Computed values

Compound; System; Functional; Remark; Result
amorphous HfO2 with 6.7 OH per 100 Å² of surface; "reaction O-H* + MoCl5 → O-MoCl4* + HCl at a full inhibitor layer of (dimethylamino)trimethylsilane (bound by SiMe3(NMe2) + H* → SiC3H9* + C2H7N; 2.5 per nm²), less one molecule per cell,, 1.19 nm² of surface per supercell"; rev-vdW-DF2//r²SCAN+rVV10; "not checked against measurements; one patch of a glass that a learned potential made"; overall energy change of reaction from isolated reactants to isolated products -1.21 eV
cleavage of adsorbed SiClN(C(CH3)(NCH3))(CH3) into surface-bound N,N'-dimethylacetamidinate and SiCl on the nickel-terminated (100) face of delta-Ni2Si (axes chosen so that b < a < c); Me-amd: N,N'-dimethylacetamidinate; rev-vdW-DF2; not checked against measurements; energy of reaction with all species adsorbed separately 0.29 eV
decomposition of adsorbed Al(CH3)Cl to adsorbed AlCl and adsorbed CH3 on Al/Co-terminated CoAl(110); -; RPBE//rev-vdW-DF2; this method puts whole depositions too far uphill; energy of reaction with all species adsorbed separately -0.16 eV
amorphous Si3N4 with 4.3 NH2 and 4.3 NH per nm²; reaction N-H* + SiMe3(OMe) → N-SiMe3* + MeOH (SiMe3(OMe) = methoxytrimethylsilane), 1.16 nm² cell; r²SCAN+rVV10; "not checked against measurements; its edge-sharing tetrahedra may be unusually reactive; one patch of a glass that a learned potential made; the slab has a lower form"; "reaction energy with the products still adsorbed, referenced to the separated reactants -0.21 eV; overall energy change of reaction from isolated reactants to isolated products 0.21 eV; E_des of the gaseous product 0.42 eV"
elementary step IrI3* → IrI2* + I* on the Si-terminated (011) surface of IrSi (axes b < a < c); -; rev-vdW-DF2; this method puts whole depositions too far uphill; energy of reaction with all species adsorbed separately -0.44 eV
MoHO2I* + H* -> MoO2I* + H2* on Mo (110); -; RPBE//rev-vdW-DF2; "this method puts whole depositions too far uphill; a bond is so stretched that an adsorbate may be little more than its pieces"; energy of reaction with all species adsorbed separately 0.70 eV
elementary step SiHOC(CH3)(CHC(CH3)(O))(ads) → acac(ads) + SiH(ads) on the Ru(10-11) surface; acac: acetylacetonate; r²SCAN+rVV10//rev-vdW-DF2; not checked against measurements; energy of reaction with all species adsorbed separately -1.12 eV
bare Cu(111); "reaction [C5H9O2]* + Ru(tmm)(CO)3 → [C5H9O2]Ru(tmm)(CO)2* + CO (Ru(tmm)(CO)3 = tricarbonyl(trimethylenemethane)ruthenium) at a full inhibitor layer of pivalic acid (bound by tBuCOOH → C5H9O2* + ½ H2; 3.4 per nm²), 1.48 nm² cell"; r²SCAN+rVV10; not checked against measurements; "reaction energy with the products still adsorbed, referenced to the separated reactants 0.95 eV; overall energy change of reaction from isolated reactants to isolated products 2.04 eV"
*CH2CNHC → *CH2CNC + *H on the Co/Si-terminated CoSi(100) facet; -; RPBE//rev-vdW-DF2; not checked against measurements; energy of reaction with all species adsorbed separately -0.28 eV
OSG network (SiCOH) of composition Si27C18O45H54 with 1.5 silicon atoms per CH3 group; reaction Si-O + HF → Si-F + H-O of one molecule with one Si-O bond, 3 typical bonds, averaged; PBE0-D3(BJ) on r²SCAN+rVV10 geometries; "the same calculation in r2SCAN+rVV10 missed its lab check on reaction energies; the glass is a bond-switching model"; product-state energy with the free molecule plus empty glass as the zero of energy (negative = more stable) -0.26 eV
loss of one Cl atom from adsorbed AlClF to the surface, forming AlF* and Cl*, on Al-terminated Al3Ta(110); -; r²SCAN+rVV10//rev-vdW-DF2; this method puts whole depositions too far uphill; energy of reaction with all species adsorbed separately 0.79 eV
the reaction CHOH* → COH* + H* on Co(0001); -; RPBE//rev-vdW-DF2; not checked against measurements; energy of reaction with all species adsorbed separately -0.68 eV
cleavage of hydrogen from surface-bound (CH3)3CN, with CH3C(CH2)(CH3)N and H both staying adsorbed, on tetragonal WSi2(112) terminated by silicon; -; rev-vdW-DF2; not checked against measurements; energy of reaction with all species adsorbed separately -0.52 eV
bare Ir(111) surface; "reaction Cl* + SiMe3* → SiMe3Cl (ligand's removal by a reducing agent's fragment; following SiMe3Cl → SiMe3* + Cl*; the grafted Si is bonded to one Ir of the surface), slab model with a 1.02 nm² lateral cell"; rev-vdW-DF2//r²SCAN+rVV10; not checked against measurements; "ΔE_rxn (separated products) 1.10 eV; surface reaction energy excluding product desorption 0.54 eV; desorption energy of the gas-phase product 0.56 eV"
Si(001)-(2×1):H with a single Ge atom directly beneath the reaction site; reaction H* + H* → H2(g) (recombinative desorption) at neighbouring atoms of two dimers in one row (Si-H and Si-H), slab model with a 2.36 nm² lateral cell; rev-vdW-DF2//r²SCAN+rVV10; not checked against measurements; "ΔE_rxn (separated products) 2.25 eV; surface reaction energy excluding product desorption 2.16 eV; desorption energy of the gas-phase product 0.09 eV"
loss of one H atom from adsorbed SiH2Cl2 to the surface, forming SiHCl2* and H*, on Si-terminated NbSi2(10-12); -; r²SCAN+rVV10//rev-vdW-DF2; not checked against measurements; energy of reaction with all species adsorbed separately -0.52 eV
the reaction Si2* → 2 Si* on Al-terminated γ-TiAl(110); -; r²SCAN+rVV10//rev-vdW-DF2; "not checked against measurements; the slab's lower magnetic state isn't used"; energy of reaction with all species adsorbed separately 0.54 eV
dissociation of cyclo[CH(SiCl2)CHCHCHCH]* into cyclo[CH(SiCl)CHCHCHCH]* and Cl* on the Si-terminated (011) surface of MnP-type RhSi (axes b < a < c); -; rev-vdW-DF2; not checked against measurements; energy of reaction with all species adsorbed separately 0.11 eV
the reaction SiH2* → SiH* + H* on Si-terminated Mo5Si3(110); -; RPBE//rev-vdW-DF2; not checked against measurements; energy of reaction with all species adsorbed separately -0.25 eV
the reaction Al(N(CH3)2)2* → Al(N(CH3)2)* + N(CH3)2* on Al/Rh-terminated RhAl(110); -; optB88-vdW//rev-vdW-DF2; this method puts whole depositions too far uphill; energy of reaction with all species adsorbed separately 0.51 eV
amorphous Al2O3 with 7.2 OH per 100 Å² of surface; reaction HfCp2Me2 → Hf(C5H5)2Me* + Me* (HfCp2Me2 = bis(cyclopentadienyl)dimethylhafnium), 1.11 nm² of surface per supercell; HSE06-D3(BJ)//r²SCAN+rVV10; "not checked against measurements; one patch of a glass that a learned potential made; other bonds change too; the slab has a lower form"; reaction energy before product desorption, relative to the separated reactants, with the surface annealed -1.62 eV
amorphous SiO2 with 4.1 OH per 100 Å² of surface; "reaction O-H* + Hf(MeCp)2Me2 → O-Hf(MeCp)2Me* + CH4 (Hf(MeCp)2Me2 = dimethylbis(methylcyclopentadienyl)hafnium) at a full inhibitor layer of acetic acid (bound by AcOH + OH* → C2H3O2* + H2O; 3.4 per nm²), less one molecule per cell,, 1.45 nm² of surface per supercell"; r²SCAN+rVV10; "not checked against measurements; one patch of a glass that a learned potential made; the slab has a lower form"; reaction energy with the products still adsorbed, referenced to the separated reactants -2.34 eV
dissociation of adsorbed AlH2Cl into adsorbed AlHCl and H on W(110); -; rev-vdW-DF2; this method puts whole depositions too far uphill; energy of reaction with all species adsorbed separately -0.17 eV
B2(ads) → 2 B(ads) on Rh(211); -; r²SCAN+rVV10//rev-vdW-DF2; "not checked against measurements; the slab's lower magnetic state isn't used"; energy of reaction with all species adsorbed separately -1.41 eV
amorphous SiC:H with a hydrogen content of 42 at.% (simulation cell Si40C44H60); reaction Si-Si + NH3 → Si-NH2 + H-Si of one molecule with one Si-Si bond, at one 2.39 Å bond picked for a low product, with the attacked Si bonded to 1 H, 2 C and 1 Si, and the leaving Si to 2 C and 2 Si at angles of 95°, 115° and 130° to the bond; rev-vdW-DF2 on r²SCAN+rVV10 geometries; "the same calculation in r2SCAN+rVV10 missed its lab check on reaction energies; the glass is a bond-switching model"; product-state energy with the free molecule plus empty glass as the zero of energy (negative = more stable) -0.27 eV
reaction Me-amd* → CH3CNCH3* + CH3N* on Ni/Si-terminated NiSi(111); Me-amd: N,N'-dimethylacetamidinate; RPBE//rev-vdW-DF2; not checked against measurements; energy of reaction with all species adsorbed separately -0.49 eV
Si(111) with a full layer of H, one on each top Si atom; etch step Cl(g) → Cl (on the site's own Si), with none of the surface's bonds parted (the first reaction of Cl• near the Si-Si back bond of (*Si)3SiCl), periodic surface cell, 1.15 nm² in area; HSE06-D3(BJ)//r²SCAN+rVV10; "not checked against measurements; its electronic state is in doubt; without the halogen atom's spin-orbit coupling"; E(product) − E(separated reactants) -0.97 eV
CH3Cl* dissociation into CH3* and Cl* on the Si-terminated C49-TiSi2(021) surface (a < c < b); -; optB88-vdW//rev-vdW-DF2; not checked against measurements; energy of reaction with all species adsorbed separately -2.24 eV
transformation of surface-bound Ta(NH3)F into surface-bound Ta(NH2)(HF) on the nitrogen-terminated (10-11) face of epsilon-TaN; -; optB88-vdW//rev-vdW-DF2; this method puts whole depositions too far uphill; energy of reaction with all species adsorbed separately 1.57 eV
loss of one F atom from adsorbed RuF2 to the surface, forming RuF* and F*, on Al-terminated RuAl(100); -; r²SCAN+rVV10//rev-vdW-DF2; this method puts whole depositions too far uphill; energy of reaction with all species adsorbed separately -0.04 eV
the reaction CH2* → CH* + H* on Si-terminated TiSi(210) (axes b < c < a); -; optB88-vdW//rev-vdW-DF2; not checked against measurements; energy of reaction with all species adsorbed separately 0.31 eV
elementary step PtF3* → PtF2* + F* on the Si-terminated (011) surface of PtSi (axes b < a < c); -; r²SCAN+rVV10//rev-vdW-DF2; this method puts whole depositions too far uphill; energy of reaction with all species adsorbed separately -1.17 eV